Relaxed structures from a DFT study of interstitial Cu at the In core of the 30° Shockley partial in InP (F-43m)

They can include metastable forms and reference structures, such as a clean host or a free molecule. Learned potentials proposed many of the starting structures, and made any amorphous part.

The defect in the dipole's cell (CuIn288P288, charge +1), relaxed in r2SCAN:
577
Lattice="22.3452 -20.4671 0.9988 21.172 20.4671 -0.9253 0 0 16.707" pbc="T T T"
P 13.003 9.796 -0.404
In 27.539 7.223 -0.25
P 27.509 9.777 -0.252
In 15.432 10.633 -0.272
In 29.901 10.651 -0.335
P 17.89 6.391 -0.225
P 25.136 6.377 -0.191
In 20.307 7.231 -0.189
P 20.281 9.785 -0.203
In 22.693 10.632 -0.198
P 15.466 13.195 -0.247
P 22.697 13.188 -0.158
In 17.891 14.042 -0.168
In 25.102 14.039 -0.193
In 25.206 3.825 -0.131
P 17.968 16.6 -0.074
P 25.128 16.594 -0.109
In 20.391 17.472 -0.051
In 15.852 0.447 0.035
In 22.924 0.417 0.022
P 13.516 -0.476 0.142
In 27.975 -3.014 0.233
In 13.544 -3.031 0.296
P 30.527 -7.217 0.393
P 32.983 -3.723 0.358
In 11.172 -6.563 0.489
In 32.947 -6.314 0.486
P 11.222 -4.048 0.499
P 8.733 -7.277 0.626
In 6.344 -3 0.743
In 35.436 -2.942 0.845
P 6.392 -0.437 0.877
In 4.059 0.474 0.999
P 42.965 -0.437 1.105
Cu 31.688 1.824 1.124
In 40.573 0.428 1.171
P 35.67 -0.41 1.281
P 4.406 3.009 1.25
In 6.857 3.839 1.309
P 6.919 6.396 1.424
In 35.956 3.864 1.496
P 9.973 -0.634 1.635
P 35.952 6.417 1.56
In 9.357 7.212 1.619
P 11.888 2.927 1.72
P 33.494 3.143 1.72
In 31.127 7.306 1.731
P 31.124 9.847 1.74
In 11.792 10.678 1.665
In 14.297 3.831 1.845
P 14.24 6.388 1.765
P 28.752 6.392 1.835
P 16.651 9.789 1.826
In 26.306 10.63 1.844
P 31.224 -0.37 1.937
In 28.8 3.839 1.907
P 21.518 6.379 1.907
In 16.665 7.232 1.853
In 23.927 7.228 1.898
P 23.899 9.783 1.888
In 19.071 10.634 1.884
P 19.091 13.192 1.924
P 26.302 13.185 1.88
In 21.505 14.047 1.94
P 19.177 2.978 1.954
P 26.412 2.974 1.964
In 21.588 3.826 1.971
P 21.566 16.605 2.034
In 23.977 17.472 2.006
P 24.154 -0.444 2.111
In 12.24 0.416 2.145
In 19.336 0.429 2.134
In 26.543 0.425 2.093
P 16.937 -0.424 2.186
P 19.527 -17.48 2.301
In 21.937 -16.614 2.254
P 22.004 -14.056 2.339
In 24.421 -13.204 2.345
In 21.987 -6.394 2.342
P 21.918 -3.838 2.265
In 17.096 -2.977 2.301
In 24.33 -2.996 2.274
In 17.19 -13.199 2.401
P 17.193 -10.644 2.429
P 24.446 -10.643 2.375
In 19.603 -9.796 2.379
In 26.868 -9.796 2.42
P 19.576 -7.24 2.361
P 26.863 -7.232 2.387
P 14.703 -3.844 2.411
P 29.248 -3.802 2.357
In 31.676 -2.923 2.381
In 14.748 -6.4 2.451
In 29.286 -6.375 2.462
In 9.959 -3.098 2.481
In 33.626 0.574 2.458
P 31.725 -10.678 2.563
In 12.372 -9.812 2.573
P 12.352 -7.264 2.614
P 34.163 -7.21 2.599
In 7.528 -6.429 2.722
In 36.601 -6.401 2.831
P 7.556 -3.879 2.781
In 7.823 0.435 2.807
P 36.663 -3.84 2.926
In 39.113 -3.014 3.022
P 2.975 -0.435 3.106
P 39.392 -0.465 3.248
In 0.588 0.439 3.166
In 37.013 0.367 3.368
P 8.132 2.935 3.381
P 37.091 2.954 3.571
In 10.589 3.731 3.748
P 10.581 6.316 3.729
In 34.773 7.271 3.671
P 32.338 6.53 3.812
In 12.997 7.218 3.835
P 13.003 9.793 3.772
In 29.917 10.67 3.841
In 32.353 4.011 3.852
In 27.543 7.244 3.929
P 27.519 9.798 3.925
In 15.429 10.638 3.905
P 15.456 13.201 3.932
P 15.521 2.975 3.971
P 30.013 2.986 3.986
In 17.947 3.821 4.028
In 25.202 3.831 4.049
P 17.883 6.377 3.954
P 25.142 6.384 3.985
In 20.302 7.225 3.99
P 20.283 9.783 3.973
In 22.696 10.636 3.98
P 22.713 13.195 4.018
In 17.882 14.041 4.015
In 25.121 14.055 3.983
In 30.092 0.409 4.113
P 22.805 2.972 4.067
P 17.947 16.598 4.118
P 25.189 16.616 4.065
In 20.367 17.465 4.131
P 20.569 -0.437 4.208
P 27.716 -0.448 4.202
In 15.653 0.43 4.237
In 22.958 0.421 4.192
P 23.129 -17.47 4.34
In 25.55 -16.606 4.345
In 20.711 -2.988 4.348
In 18.317 -16.624 4.398
P 25.626 -14.049 4.437
In 20.794 -13.206 4.432
P 23.204 -7.24 4.437
P 18.31 -3.839 4.382
P 25.56 -3.843 4.379
In 27.977 -2.991 4.424
P 13.214 -0.431 4.371
P 18.383 -14.063 4.476
In 28.051 -13.203 4.503
P 20.809 -10.646 4.465
P 28.089 -10.639 4.519
In 15.999 -9.796 4.529
In 23.224 -9.798 4.459
P 15.97 -7.246 4.522
In 18.372 -6.393 4.452
In 25.623 -6.4 4.464
P 32.993 -3.71 4.539
In 13.471 -2.982 4.478
P 13.599 -10.655 4.625
In 30.517 -9.789 4.63
P 30.532 -7.211 4.569
In 11.11 -6.353 4.676
In 32.952 -6.305 4.655
P 11.053 -3.763 4.692
P 8.727 -7.247 4.802
In 6.431 -2.993 4.911
In 35.463 -2.971 5.026
P 6.737 -0.434 5.001
In 4.293 0.433 5.141
In 33.59 0.652 5.243
P 42.89 -0.442 5.298
In 40.505 0.431 5.383
P 4.443 2.987 5.415
P 35.846 -0.468 5.498
In 6.881 3.823 5.466
P 6.93 6.385 5.586
In 35.959 3.901 5.681
P 35.975 6.446 5.745
In 9.361 7.212 5.787
In 11.792 10.679 5.838
P 11.837 2.892 5.927
P 33.564 3.114 5.88
P 14.226 6.365 5.946
In 31.128 7.313 5.918
P 31.122 9.852 5.92
In 14.269 3.8 6.034
P 28.747 6.404 6.012
In 16.653 7.219 6.029
P 16.647 9.78 5.999
In 26.304 10.626 6.023
P 19.183 2.978 6.129
P 26.403 2.975 6.141
In 21.593 3.825 6.148
In 28.789 3.85 6.057
P 21.521 6.378 6.083
In 23.929 7.226 6.074
P 23.898 9.78 6.065
In 19.069 10.627 6.059
P 19.094 13.186 6.096
P 26.295 13.179 6.064
In 21.508 14.046 6.112
P 31.441 -0.391 6.172
P 21.575 16.604 6.198
In 23.984 17.48 6.163
P 16.959 -0.434 6.282
P 24.136 -0.444 6.301
In 19.351 0.428 6.269
In 26.52 0.422 6.278
In 21.922 -16.611 6.432
P 19.51 -17.477 6.476
P 21.997 -14.054 6.515
In 24.412 -13.195 6.522
P 19.577 -7.234 6.545
In 21.989 -6.392 6.523
P 14.704 -3.854 6.537
P 21.919 -3.837 6.45
P 29.253 -3.813 6.531
In 17.095 -2.986 6.457
In 24.33 -2.994 6.453
In 17.208 -13.184 6.579
P 17.2 -10.632 6.615
P 24.442 -10.638 6.55
In 19.609 -9.789 6.56
In 26.865 -9.795 6.599
P 26.862 -7.233 6.563
In 14.754 -6.408 6.608
In 29.285 -6.379 6.638
In 31.676 -2.92 6.573
In 12.097 0.408 6.566
P 31.726 -10.679 6.735
In 12.372 -9.82 6.706
P 12.356 -7.273 6.701
P 34.159 -7.211 6.772
In 7.521 -6.444 6.912
In 9.922 -3.097 6.921
In 36.595 -6.402 7.019
P 7.524 -3.898 7.003
P 36.65 -3.843 7.131
In 39.091 -2.995 7.212
P 3.008 -0.425 7.195
In 7.678 0.453 7.234
In 0.614 0.439 7.285
P 39.317 -0.443 7.468
In 36.933 0.455 7.62
P 8.087 2.972 7.583
P 9.928 -0.624 7.746
P 37.103 3.011 7.761
In 34.76 7.289 7.846
In 10.557 3.751 7.944
P 10.571 6.329 7.908
P 13.003 9.795 7.946
In 32.353 3.916 7.969
P 32.35 6.466 7.969
In 12.993 7.222 8.011
In 29.901 10.652 8.02
P 15.55 2.981 8.144
P 29.992 3.006 8.139
P 17.89 6.391 8.129
In 27.538 7.229 8.111
P 27.508 9.782 8.105
In 15.432 10.632 8.08
P 15.466 13.194 8.106
In 30.159 0.46 8.206
P 22.802 2.969 8.249
In 17.963 3.84 8.2
In 25.203 3.825 8.229
P 25.135 6.378 8.165
In 20.308 7.23 8.166
P 20.282 9.784 8.151
In 22.694 10.631 8.157
P 22.697 13.187 8.197
In 17.891 14.042 8.185
In 25.102 14.038 8.162
P 25.129 16.593 8.245
P 27.773 -0.434 8.342
P 17.967 16.6 8.281
In 20.391 17.471 8.302
P 20.523 -0.431 8.393
In 15.851 0.447 8.388
In 22.925 0.416 8.375
P 23.137 -17.471 8.504
In 25.559 -16.61 8.502
In 20.694 -2.983 8.524
P 13.515 -0.476 8.495
In 18.335 -16.613 8.585
P 25.629 -14.053 8.602
In 20.8 -13.2 8.613
P 20.815 -10.643 8.643
In 23.229 -9.795 8.638
P 23.211 -7.238 8.614
In 18.359 -6.386 8.63
In 25.628 -6.394 8.639
P 18.288 -3.83 8.561
P 25.57 -3.836 8.553
In 13.544 -3.031 8.65
In 27.988 -2.98 8.59
P 18.392 -14.054 8.657
In 28.057 -13.218 8.67
P 28.088 -10.653 8.693
In 15.983 -9.789 8.708
P 15.951 -7.234 8.703
P 30.526 -7.225 8.746
P 32.977 -3.743 8.718
P 13.572 -10.624 8.803
In 30.514 -9.8 8.806
In 11.173 -6.563 8.841
In 32.947 -6.325 8.835
P 11.222 -4.048 8.851
P 8.733 -7.276 8.98
In 6.344 -2.999 9.097
In 35.418 -2.928 9.204
P 6.393 -0.437 9.231
In 4.06 0.474 9.353
P 42.965 -0.438 9.46
In 40.572 0.426 9.529
P 35.619 -0.394 9.639
P 4.405 3.009 9.603
In 6.857 3.838 9.662
P 6.918 6.394 9.777
In 35.933 3.895 9.869
P 35.969 6.443 9.915
P 9.973 -0.634 9.989
P 33.527 3.131 10.042
In 9.356 7.209 9.972
In 11.793 10.672 10.017
P 11.887 2.927 10.073
P 14.239 6.389 10.118
In 31.139 7.297 10.062
P 31.126 9.84 10.089
In 14.297 3.832 10.199
In 28.815 3.833 10.25
P 28.758 6.39 10.189
In 16.664 7.231 10.207
P 16.651 9.789 10.179
P 23.9 9.782 10.243
In 19.071 10.634 10.238
In 26.307 10.629 10.203
P 26.303 13.184 10.237
P 31.27 -0.461 10.304
P 19.179 2.979 10.31
P 26.421 2.972 10.318
In 21.591 3.826 10.328
P 21.52 6.38 10.262
In 23.929 7.228 10.254
P 19.091 13.192 10.277
In 21.505 14.047 10.294
In 26.556 0.418 10.417
P 21.567 16.604 10.387
In 23.977 17.472 10.359
P 16.935 -0.424 10.538
P 24.161 -0.441 10.459
In 12.24 0.416 10.499
In 19.333 0.43 10.485
In 21.939 -16.615 10.607
P 21.921 -3.836 10.617
In 24.332 -2.992 10.623
P 19.532 -17.481 10.653
P 22.004 -14.058 10.692
In 24.42 -13.207 10.698
P 24.441 -10.648 10.728
In 19.608 -9.789 10.732
P 19.578 -7.234 10.714
P 26.852 -7.246 10.74
In 21.99 -6.391 10.694
P 29.227 -3.838 10.71
In 17.096 -2.977 10.654
In 31.648 -2.961 10.74
In 33.505 0.664 10.675
In 17.201 -13.186 10.754
P 17.199 -10.634 10.783
In 26.862 -9.806 10.772
In 14.748 -6.399 10.804
In 29.273 -6.398 10.814
P 14.703 -3.843 10.764
In 9.959 -3.098 10.835
P 31.724 -10.682 10.916
In 12.371 -9.812 10.923
P 34.163 -7.22 10.95
P 12.352 -7.264 10.966
In 7.528 -6.428 11.075
P 7.556 -3.878 11.135
In 36.598 -6.4 11.181
In 7.824 0.435 11.161
P 36.66 -3.839 11.272
In 39.108 -3.008 11.373
P 2.976 -0.436 11.46
In 0.589 0.439 11.52
P 39.369 -0.459 11.596
In 36.981 0.373 11.707
P 8.132 2.935 11.735
P 37.103 2.959 11.918
In 34.774 7.28 12.017
In 10.589 3.731 12.101
In 32.384 3.997 12.149
P 10.58 6.315 12.084
P 13.002 9.793 12.128
P 32.343 6.522 12.152
In 12.996 7.218 12.19
In 29.918 10.669 12.186
P 15.52 2.975 12.325
P 30.048 2.957 12.311
P 17.882 6.378 12.307
P 25.148 6.382 12.34
In 20.301 7.226 12.344
In 27.552 7.234 12.282
P 20.283 9.783 12.327
P 27.523 9.79 12.282
In 15.428 10.638 12.257
In 22.695 10.637 12.334
P 15.455 13.201 12.282
In 25.121 14.055 12.338
In 30.105 0.374 12.409
P 22.816 2.974 12.424
In 17.946 3.821 12.382
In 25.218 3.828 12.401
P 22.713 13.196 12.372
In 17.881 14.042 12.366
P 25.189 16.617 12.419
P 27.717 -0.455 12.539
In 22.953 0.422 12.532
P 17.947 16.599 12.467
In 20.368 17.466 12.483
P 20.565 -0.436 12.558
In 15.652 0.43 12.591
P 23.13 -17.471 12.693
In 18.323 -16.624 12.75
In 25.55 -16.608 12.699
P 18.311 -3.837 12.735
P 25.554 -3.847 12.731
In 20.711 -2.988 12.7
P 13.214 -0.431 12.725
P 18.387 -14.062 12.829
P 25.625 -14.051 12.791
In 20.796 -13.205 12.786
P 20.809 -10.646 12.818
In 23.224 -9.799 12.812
P 23.202 -7.241 12.791
In 18.373 -6.391 12.805
In 25.621 -6.404 12.816
In 13.471 -2.981 12.832
In 27.971 -2.999 12.768
In 28.05 -13.206 12.857
P 28.087 -10.644 12.872
In 16 -9.793 12.882
P 15.971 -7.243 12.875
P 30.53 -7.222 12.921
P 32.994 -3.739 12.883
P 13.599 -10.648 12.978
In 30.515 -9.796 12.984
In 11.11 -6.354 13.028
In 32.952 -6.323 13.008
P 11.054 -3.763 13.046
P 8.728 -7.248 13.154
In 6.431 -2.993 13.265
In 35.459 -2.975 13.371
P 6.738 -0.434 13.355
In 4.293 0.433 13.495
In 33.586 0.657 13.477
P 42.886 -0.441 13.649
In 40.5 0.429 13.726
P 35.827 -0.472 13.836
P 4.443 2.987 13.77
In 6.881 3.823 13.82
P 6.93 6.385 13.941
In 35.963 3.908 14.012
P 35.977 6.452 14.094
In 9.361 7.212 14.142
P 33.574 3.11 14.203
In 31.128 7.321 14.243
In 11.791 10.679 14.196
P 11.836 2.892 14.281
P 14.225 6.365 14.3
P 31.122 9.857 14.268
In 14.268 3.8 14.388
In 28.832 3.819 14.369
P 21.521 6.379 14.436
P 28.761 6.379 14.369
In 16.652 7.22 14.382
In 23.93 7.226 14.425
P 16.646 9.781 14.353
P 23.898 9.78 14.418
In 19.067 10.628 14.412
In 26.305 10.625 14.374
P 19.093 13.187 14.448
P 26.296 13.178 14.417
P 31.451 -0.416 14.474
P 19.184 2.978 14.482
P 26.431 2.974 14.5
In 21.594 3.825 14.499
In 21.507 14.047 14.465
In 23.983 17.482 14.516
P 16.96 -0.433 14.636
P 24.116 -0.449 14.646
In 19.352 0.429 14.622
In 26.491 0.419 14.589
P 21.574 16.605 14.551
P 19.513 -17.479 14.829
In 21.924 -16.612 14.786
P 21.915 -3.839 14.804
In 17.095 -2.985 14.81
In 24.325 -2.999 14.803
P 21.996 -14.055 14.87
In 17.21 -13.182 14.929
In 24.411 -13.197 14.876
P 24.441 -10.64 14.904
In 19.609 -9.789 14.912
P 19.576 -7.234 14.899
P 26.859 -7.236 14.916
In 21.987 -6.394 14.876
P 14.704 -3.853 14.891
P 29.249 -3.819 14.88
In 31.677 -2.937 14.903
In 12.097 0.408 14.92
P 17.2 -10.63 14.968
In 26.864 -9.798 14.951
In 14.754 -6.406 14.962
In 29.284 -6.385 14.988
P 31.725 -10.679 15.092
In 12.373 -9.817 15.058
P 12.356 -7.27 15.056
P 34.158 -7.211 15.132
In 7.522 -6.445 15.264
In 9.923 -3.097 15.275
In 36.597 -6.406 15.371
P 7.524 -3.899 15.356
P 36.654 -3.847 15.474
P 3.006 -0.423 15.548
In 39.094 -2.997 15.561
In 0.612 0.44 15.635
In 7.679 0.453 15.588
P 39.32 -0.444 15.816
In 36.935 0.449 15.939
P 8.088 2.972 15.937
P 9.928 -0.624 16.099
P 37.103 3.001 16.092
In 34.776 7.302 16.194
In 10.557 3.751 16.298
In 32.41 4.016 16.251
P 10.571 6.33 16.263
P 32.345 6.529 16.325
In 30.026 0.322 16.416
In 12.992 7.222 16.366
P 15.55 2.98 16.497
P 30.033 2.97 16.524
P 22.805 2.969 16.599
In 17.962 3.84 16.553
P 27.673 -0.472 16.687
P 20.523 -0.431 16.747
P 23.137 -17.471 16.859
In 18.339 -16.614 16.936
In 25.56 -16.609 16.857
P 18.288 -3.83 16.915
P 25.556 -3.849 16.907
In 20.694 -2.983 16.879
P 18.387 -14.056 17.01
P 25.629 -14.052 16.956
In 20.797 -13.203 16.967
In 28.058 -13.216 17.024
P 20.813 -10.646 16.997
P 28.089 -10.649 17.047
In 23.227 -9.8 16.993
P 23.206 -7.243 16.968
In 18.36 -6.386 16.985
In 25.623 -6.405 16.994
In 15.987 -9.785 17.061
P 15.951 -7.231 17.057
P 13.574 -10.616 17.158
In 30.515 -9.795 17.161
